Crystal, System, Functional, Remark, Segregation energy from its most stable site in bulk Ru (negative if bound) (most stable site) [eV]
Al at the (10-12)[1-210] symmetric tilt grain boundary in hcp Ru, 1.46 solute atoms per nm², RPBE, the same calculation in r2SCAN missed its lab check, -0.54